We ran rev-vdW-DF2 on OCHCHCO adsorbed on the Co(0001) surface and found that its shortest bond from adsorbate O to surface Co is 1.98 Å, its shortest bond from adsorbate C to surface Co is 1.86 Å, its O-C bond length within the adsorbate is 1.34 Å, its longest C-C bond length within the adsorbate is 1.43 Å and its C-H bond length within the adsorbate is 1.10 Å.